Calculated properties

Formula  Case  Functional  Remark  Net Si growth per cycle (400 °C) [atoms/nm²]  Net Ti growth per cycle (400 °C) [atoms/nm²]
TiI₄/SiH₂I₂ thermal ALD of TiSi₂ on Si/Ti-terminated C54-TiSi₂(131) (a < b < c axes)  doses: 10 Pa for 2 s then 100 Pa for 10 s, with 5 s purges  a mean-field microkinetic model on RPBE//rev-vdW-DF2 (worse than guessing on published processes)  this model missed its lab check; some by-products' volatility is assumed; saturation is unsure, as dense layers rebuild the surface; etching; that may be false, as this functional puts deposition too far uphill; etching may be this functional's error  -7.9  -3.9